DFT results

monoclinic ZrO2 [P21/c], Ir on Zr's site, charge +2, spin 3/2, about C1 symmetry, nucleus: Zr with 7 O at 2.04 to 2.25 Å, 3.23 Å from the atom with the most spin; PBEsol on HSE06 geometries (remark: hardly checked against measurements for such a metal; the isotropic part is numerically unsure by about 3 MHz; the isotropic part lacks core polarization); isotropic component of the ⁹¹Zr hyperfine tensor: -6.18 MHz
ordered Hf0.5Zr0.5O2 [Pc], tungsten-hydrogen pair (W_Hf–H_i), polar orthorhombic phase, Hf and Zr in alternate (001) planes, charge -2, spin 1/2, about C1 symmetry, nucleus: Zr with 7 O at 2.05 to 2.22 Å, 3.44 Å from the atom with the most spin; r2SCAN on HSE06 geometries (remark: hardly checked against measurements for such a metal; the isotropic part is numerically unsure by about 3 MHz; the isotropic part lacks core polarization; in a test radical the isotropic part was over 25% off the all-electron value); isotropic component of the ⁹¹Zr hyperfine tensor: -9.36 MHz
wurtzite AlN, scandium-zirconium pair (Sc_Al–Zr_Al), charge -1, spin 1, about Cs symmetry, nucleus: Zr with 5 N at 2.09 to 2.71 Å, part of the defect and with the most spin; PBEsol on HSE06 geometries (remark: hardly checked against measurements for such a metal; much of the isotropic part may be the PAW potential's error; the isotropic part is numerically unsure by about 3 MHz; the orbital term is left out, and may be large; the isotropic part lacks core polarization); isotropic component of the ⁹¹Zr hyperfine tensor: 14.9 MHz
zircon (ZrSiO4), aluminum-yttrium pair (Al_Si–Y_Zr), charge -1, spin 1/2, about Cs symmetry, nucleus: Zr with 8 O at 2.11 to 2.28 Å, 2.28 Å from the atom with the most spin; DD-PBE0 on HSE06 geometries (remark: the isotropic part is numerically unsure by about 3 MHz; the isotropic part lacks core polarization); isotropic component of the ⁹¹Zr hyperfine tensor: 8.34 MHz
alpha-Al2O3 [R-3c], N on O's site next to Zr on Al's site, charge +1, spin 1/2, about C1 symmetry, nucleus: Zr with 5 O at 1.97 to 2.17 Å and 1 N at 2.18 Å, part of the defect, 2.18 Å from the atom with the most spin; DD-PBE0 on HSE06 geometries (remark: the isotropic part is numerically unsure by about 3 MHz; the isotropic part lacks core polarization); isotropic component of the ⁹¹Zr hyperfine tensor: -42.9 MHz
monoclinic HfO2, carbon-zirconium pair (C_O–Zr_Hf), charge +3, spin 1/2, on the O site with 3 Hf at a mean 2.08 Å, about C1 symmetry, nucleus: Zr with 6 O at 2.01 to 2.22 Å and 1 C at 2.63 Å, part of the defect, 2.63 Å from the atom with the most spin; r2SCAN on HSE06 geometries (remark: the isotropic part is numerically unsure by about 3 MHz; the isotropic part lacks core polarization; in a test radical the isotropic part was over 25% off the all-electron value); isotropic component of the ⁹¹Zr hyperfine tensor: 3.83 MHz